Simulation summary

HSE06 with spin-orbit coupling where it matters, at 300 K run on orthorhombic ZnAl2As2Te in Pca21 finished: density of states effective mass of holes calculated with the HSE06 hybrid functional = 0.53 m_0
HSE06 with spin-orbit coupling where it matters, at 300 K run on tetragonal AgAlSiSe4 in I-4 finished: density of states effective mass of holes calculated with the HSE06 hybrid functional = 3.38 m_0
HSE06 with spin-orbit coupling where it matters, at 300 K run on tetragonal BaAg2GeS4 in I-42m finished: density of states effective mass of holes calculated with the HSE06 hybrid functional = 0.56 m_0
HSE06 with spin-orbit coupling where it matters, at 300 K run on tetragonal Th2N2Te in P42/nmc finished: density of states effective mass of holes calculated with the HSE06 hybrid functional = 4.48 m_0
HSE06 with spin-orbit coupling where it matters, at 300 K run on chalcopyrite magnesium silicon arsenide finished: density of states effective mass of holes calculated with the HSE06 hybrid functional = 0.36 m_0
HSE06 with spin-orbit coupling where it matters, at 300 K run on monoclinic AgBeAlTe3 in Cc, carriers: holes finished: density of states effective mass of holes calculated with the HSE06 hybrid functional = 0.59 m_0
HSE06 with spin-orbit coupling where it matters, at 300 K run on tetragonal ordered Mg0.5Cd0.25Zn0.25Te in I-4, carriers: holes finished: density of states effective mass of holes calculated with the HSE06 hybrid functional = 0.94 m_0
HSE06 with spin-orbit coupling where it matters, at 300 K run on MgCdTe2 in Pna21, carriers: holes finished: density of states effective mass of holes calculated with the HSE06 hybrid functional = 0.85 m_0
HSE06 with spin-orbit coupling where it matters, at 300 K run on chalcopyrite copper aluminum ditelluride finished: density of states effective mass of holes calculated with the HSE06 hybrid functional = 0.50 m_0
HSE06 with spin-orbit coupling where it matters, at 300 K run on Ag2BeGeSe4 in I-4 finished: density of states effective mass of holes calculated with the HSE06 hybrid functional = 0.67 m_0
HSE06 with spin-orbit coupling where it matters, at 300 K run on orthorhombic MgCd2Te3 in Cmc21, carriers: holes finished: density of states effective mass of holes calculated with the HSE06 hybrid functional = 0.69 m_0
HSE06 with spin-orbit coupling where it matters, at 300 K run on orthorhombic ordered ZnBeSe1.5S0.5 in Pmn21 finished: density of states effective mass of holes calculated with the HSE06 hybrid functional = 0.64 m_0
HSE06 with spin-orbit coupling where it matters, at 300 K run on CaH2 in Fm-3m finished: density of states effective mass of holes calculated with the HSE06 hybrid functional = 0.29 m_0
HSE06 hybrid DFT run on orthorhombic zinc diphosphide (ZnP2) in Pna21 finished: density of states effective mass of holes calculated with the HSE06 hybrid functional = 1.35 m_0, Nv*K* for holes (HSE06) = 3.9, HSE06 hole effective mass along the lightest direction = 0.40 m_0, mh* in the heaviest direction (HSE06) = 0.69 m_0, minimum same-k energy spacing between the topmost valence band and the next near the valence band maximum in HSE06 = 0.00 eV, assured Nv*K* for holes (HSE06) = 2.2
HSE06 with spin-orbit coupling where it matters, at 300 K run on triclinic Ag2MgSn2Cl8 in P-1 finished: density of states effective mass of holes calculated with the HSE06 hybrid functional = 2.83 m_0
HSE06 with spin-orbit coupling where it matters, at 300 K run on MgAl4As4Te in P21, carriers: holes finished: density of states effective mass of holes calculated with the HSE06 hybrid functional = 0.58 m_0
HSE06 with spin-orbit coupling where it matters, at 300 K run on tetragonal Cu3Ga3Si5P8S4 in I-4 finished: density of states effective mass of holes calculated with the HSE06 hybrid functional = 2.49 m_0
HSE06 with spin-orbit coupling where it matters, at 300 K run on orthorhombic cadmium silicon phosphide (CdSiP2) in Pna21, carriers: holes finished: density of states effective mass of holes calculated with the HSE06 hybrid functional = 0.66 m_0
HSE06 with spin-orbit coupling where it matters, at 300 K run on triclinic ordered In1.25Al0.75Te3 in P1, carriers: holes finished: density of states effective mass of holes calculated with the HSE06 hybrid functional = 0.58 m_0
HSE06 with spin-orbit coupling where it matters, at 300 K run on tetragonal Cu4ZrTe4 in I-42m finished: density of states effective mass of holes calculated with the HSE06 hybrid functional = 0.99 m_0
HSE06 with spin-orbit coupling where it matters, at 300 K run on monoclinic Be4ZrN4 in C2/c finished: density of states effective mass of holes calculated with the HSE06 hybrid functional = 0.87 m_0
HSE06 with spin-orbit coupling where it matters, at 300 K run on AgMgInSe3 in Cm finished: density of states effective mass of holes calculated with the HSE06 hybrid functional = 2.24 m_0
HSE06 with spin-orbit coupling where it matters, at 300 K run on monoclinic AgGaSi3H2Cl3 in C2/m finished: density of states effective mass of holes calculated with the HSE06 hybrid functional = 1.24 m_0
HSE06 with spin-orbit coupling where it matters, at 300 K run on triclinic SrCa2Pb4S7 in P1 finished: density of states effective mass of holes calculated with the HSE06 hybrid functional = 0.93 m_0
HSE06 with spin-orbit coupling where it matters, at 300 K run on orthorhombic ordered Ga0.75Al0.25N in Amm2 finished: density of states effective mass of holes calculated with the HSE06 hybrid functional = 1.15 m_0
HSE06 with spin-orbit coupling where it matters, at 300 K run on trigonal CaMg2P2 in P-3m1 finished: density of states effective mass of holes calculated with the HSE06 hybrid functional = 0.61 m_0
HSE06 with spin-orbit coupling where it matters, at 300 K run on orthorhombic zinc aluminum telluride (ZnAl2Te4) in Pmn21, carriers: holes finished: density of states effective mass of holes calculated with the HSE06 hybrid functional = 0.54 m_0
HSE06 with spin-orbit coupling where it matters, at 300 K run on hexagonal ordered Ga0.5Al0.5As in P63mc finished: density of states effective mass of holes calculated with the HSE06 hybrid functional = 0.46 m_0
HSE06 with spin-orbit coupling where it matters, at 300 K run on AgCuBeGeS4 in I-4 finished: density of states effective mass of holes calculated with the HSE06 hybrid functional = 1.63 m_0
HSE06 with spin-orbit coupling where it matters, at 300 K run on orthorhombic BeGa4P4Se in Pmn21, carriers: holes finished: density of states effective mass of holes calculated with the HSE06 hybrid functional = 0.71 m_0
HSE06 with spin-orbit coupling where it matters, at 300 K run on wurtzite aluminum arsenide in P63mc finished: density of states effective mass of holes calculated with the HSE06 hybrid functional = 0.57 m_0
HSE06 with spin-orbit coupling where it matters, at 300 K run on rhombohedral Ca2SbI in R-3m finished: density of states effective mass of holes calculated with the HSE06 hybrid functional = 0.61 m_0